Simulation summary

According to DFT (r2SCAN), a (011)-oriented Fe3C-type Pt3Si surface (remark: on (011), O next to Si, H to Pt) has a DFT-r2SCAN reaction barrier for H2O dissociation from the adsorbed molecular precursor of 0.43 eV, an ETS for H2O dissociation in r2SCAN of -0.044 eV and a r2SCAN energy of H2O fragments coadsorbed on neighboring sites of -1.04 eV. According to DFT (r2SCAN), a (001)-oriented Dy3Rh2Ga9 surface (No. 71) (remark: on (001), O next to Dy, H to Dy and Ga) has a DFT-r2SCAN reaction barrier for H2O dissociation from the adsorbed molecular precursor of 0.40 eV, a r2SCAN energy of H2O fragments coadsorbed on neighboring sites of -1.68 eV and an ETS for H2O dissociation in r2SCAN of -0.562 eV. According to DFT (r2SCAN), a (112)-oriented La3Pt4In7 surface (No. 12) (remark: on (112), O next to In and La, H to La and Pt) has a DFT-r2SCAN reaction barrier for H2O dissociation from the adsorbed molecular precursor of 0.46 eV and an ETS for H2O dissociation in r2SCAN of -0.422 eV. According to DFT (r2SCAN), the (001) surface of LuMnSn2 (Pbam) (remark: on (001), O next to Lu, H to Lu and Mn) has a DFT-r2SCAN reaction barrier for H2O dissociation from the adsorbed molecular precursor of 0.34 eV and an ETS for H2O dissociation in r2SCAN of -0.857 eV. According to DFT (r2SCAN), the (0001) surface of TmFe2Al (P63/mmc) (remark: on (0001), O next to Tm, H to Fe and Tm) has a DFT-r2SCAN reaction barrier for H2O dissociation from the adsorbed molecular precursor of 0.28 eV and an ETS for H2O dissociation in r2SCAN of -0.73 eV. According to DFT (r2SCAN), a (10-1)-oriented Ta2S3 surface (No. 11) (remark: on (10−1), O next to Ta, H to S) has a DFT-r2SCAN reaction barrier for H2O dissociation from the adsorbed molecular precursor of 1.19 eV, a r²SCAN barrier height Eb for dissociative chemisorption of gaseous H2O of 0.37 eV, a r2SCAN energy of H2O fragments coadsorbed on neighboring sites of 0.17 eV and an ETS for H2O dissociation in r2SCAN of 0.373 eV. At the DFT (r2SCAN) level, a (011)-oriented Co6Ge2B surface (No. 38) (remark: on (011), next to Co) shows a DFT-r2SCAN reaction barrier for H2O dissociation from the adsorbed molecular precursor of 0.99 eV, a r²SCAN barrier height Eb for dissociative chemisorption of gaseous H2O of 0.42 eV, a r2SCAN energy of H2O fragments coadsorbed on neighboring sites of -1.02 eV and an ETS for H2O dissociation in r2SCAN of 0.421 eV. According to DFT (r2SCAN), the (100) surface of PdAsTe (P213) (remark: on (100), O next to Pd, H to As) has a DFT-r2SCAN reaction barrier for H2O dissociation from the adsorbed molecular precursor of 1.53 eV, a r²SCAN barrier height Eb for dissociative chemisorption of gaseous H2O of 1.31 eV, a r2SCAN energy of H2O fragments coadsorbed on neighboring sites of 1.01 eV and an ETS for H2O dissociation in r2SCAN of 1.313 eV. According to DFT (r2SCAN), the (111) surface of gamma′-Ni3Al (Pm-3m) (remark: on (111), O next to Al, H to Al and Ni) has a DFT-r2SCAN reaction barrier for H2O dissociation from the adsorbed molecular precursor of 0.47 eV, a r²SCAN barrier height Eb for dissociative chemisorption of gaseous H2O of 0.16 eV and an ETS for H2O dissociation in r2SCAN of 0.155 eV. At the DFT (r2SCAN) level, a (101)-oriented ZrMnGe surface (No. 62) (remark: on (101), O next to Zr, H to Mn and Zr) shows a DFT-r2SCAN reaction barrier for H2O dissociation from the adsorbed molecular precursor of 0.34 eV and an ETS for H2O dissociation in r2SCAN of -0.671 eV. According to DFT (r2SCAN), a (100)-oriented LaNi4Pt surface (No. 216) (remark: on (100), O next to La, H to La and Ni) has a DFT-r2SCAN reaction barrier for H2O dissociation from the adsorbed molecular precursor of 0.22 eV and an ETS for H2O dissociation in r2SCAN of -0.766 eV. According to DFT (r2SCAN), the (102) facet of permingeatite (Cu3SbSe4) (remark: on (102), O next to Cu, H to Se) has a DFT-r2SCAN reaction barrier for H2O dissociation from the adsorbed molecular precursor of 1.62 eV, a r²SCAN barrier height Eb for dissociative chemisorption of gaseous H2O of 1.17 eV, a r2SCAN energy of H2O fragments coadsorbed on neighboring sites of 1.00 eV and an ETS for H2O dissociation in r2SCAN of 1.166 eV. At the DFT (r2SCAN) level, the (111) surface of Co (Fm-3m) (remark: on (111)) shows a DFT-r2SCAN reaction barrier for H2O dissociation from the adsorbed molecular precursor of 0.79 eV, a r²SCAN barrier height Eb for dissociative chemisorption of gaseous H2O of 0.46 eV, a r2SCAN energy of H2O fragments coadsorbed on neighboring sites of -0.84 eV and an ETS for H2O dissociation in r2SCAN of 0.459 eV. According to DFT (r2SCAN), the (010) surface of ScTa2C3 (Immm) (remark: on (010), O next to Sc, H to C and Sc) has a DFT-r2SCAN reaction barrier for H2O dissociation from the adsorbed molecular precursor of 0.31 eV and an ETS for H2O dissociation in r2SCAN of -0.374 eV. According to DFT (r2SCAN), a (10-14)-oriented NaZn4As3 surface (No. 166) (remark: on (10−14), O next to Zn, H to As) has a DFT-r2SCAN reaction barrier for H2O dissociation from the adsorbed molecular precursor of 1.07 eV, a r²SCAN barrier height Eb for dissociative chemisorption of gaseous H2O of 0.49 eV, a r2SCAN energy of H2O fragments coadsorbed on neighboring sites of 0.18 eV and an ETS for H2O dissociation in r2SCAN of 0.488 eV. At the DFT (r2SCAN) level, a (010)-oriented TiGeSi surface (No. 63) (remark: on (010), O next to Ge, H to Ge and Ti) shows a DFT-r2SCAN reaction barrier for H2O dissociation from the adsorbed molecular precursor of 1.16 eV, a r²SCAN barrier height Eb for dissociative chemisorption of gaseous H2O of 0.88 eV and an ETS for H2O dissociation in r2SCAN of 0.884 eV.